B_i^0 in IrRh in P4/mmm (supercell of 32 atoms, under iridium-rich conditions) was studied in PBEsol, where its formation enthalpy equals 0.32 eV. A neutral Ru-on-Al antisite in RuCuAl4 in P4/mmm (24-atom cell) was studied in r²SCAN, where its mean radial displacement of the defect's first coordination shell (positive outward) equals -0.012 Å and its displacement d_max of the most displaced host atom equals 0.258 Å. the (100) ZrNi2Cu surface in I4/mmm (7.6 Å thick film) was studied in HSE06, where its calculated Eg equals 0.00 eV. Within HSE06, BaPt2P3 in P21/c is found to have a calculated Eg of 0.46 eV. the (010) RhPtGe2 surface in Pmn21 (11.1 Å thick film) was studied in optPBE-vdW, where its WF equals 4.87 eV. Within SCAN+rVV10, the (110) Ca3SnSe4 surface in P4/mmm (8.8 Å thick film) is found to have a calculated Eg of 1.05 eV. Within r²SCAN, Al_i^0 in Zr2AgAl in P4/mmm (32-atom simulation cell) is found to have a displacement d_max of the most displaced host atom of 0.485 Å. Sn4Hg2Se2STe3 in Pm was studied in PBE0-1/3, where its optical absorption threshold at 10 per micron equals 2.263 eV, its optical reflectance for 589 nm light equals 43.90 %, its n(589 nm) equals 4.925, its imaginary refractive index (589 nm) equals 0.082, its n(193 nm) equals 1.187 and its imaginary refractive index (193 nm) equals 2.067. Within MS0, the (010) surface of BaMgO2 in Pnma (8.7 Å film) is found to have an electron affinity χ of 1.22 eV. Within HSE06, the (010) thallium(I) fluoride surface in Pmmn (8.9 Å thick film) is found to have an ionization energy of 6.33 eV. Within r²SCAN, Au_Cu (site 3 of 4) in Co3Cu4 in R3m (dopant: Au, 6.25%) is found to have a N(E) within ~0.4 eV of EF of 0.545 states/eV per atom, a spin polarization P close to the Fermi level of -48.35 %, a total spin magnetic moment of the cell of 21 μ_B and a maximum local spin moment of 1.857 μ_B. Within r²SCAN, the (110) surface of TiNb2Cu in P4mm (9.2 Å film) is found to have a surface energy σ of 2.11 J/m².